[LDA] Ti₂SiO₂ (I4̄m2): frequency of the lowest Γ-point optical mode (negative values denote imaginary frequencies) = -76.36 1/cm
[GW (G0W0 from PBE)] wurtzite AlSb (P63mc), -2.25% biaxial strain in the (10-10) plane: calculated electronic band gap = 1.36 eV [experimental value: unstrained AlSb (F-43m): band gap 1.6 eV (300 K)]
[r2SCAN] SrAu₅ (P6/mmm): average DOS within approximately ±0.2 eV of the Fermi level = 0.376 states/eV per atom
[HSE06@PBE] SnGeSi₂O₈ (P1): calculated minimum direct energy gap = 4.897 eV
[SevenNet-l3i5 (machine-learned potential)] PdFePtNi (Pmmm): atomic volume = 13.7 Å³/atom
[r2SCAN] Bi₂SSeTe, atomically thin sheet, biaxial strain ε∥ = +1.5%: E_strained − E_unstrained = 3.593 meV/atom, average in-plane stress (tensile positive) = 1.218 N/m
[PET-OMAD-S (machine-learned potential)] orthorhombic MnAl₆, under biaxial strain of +2.25% in the (001) plane: atomic volume = 15.4 Å³/atom
[revTPSS] WMo3O8 (P2/m) (remark: doubtful: it includes the strain energy of another functional's geometry): ΔHf = -1.79 eV per atom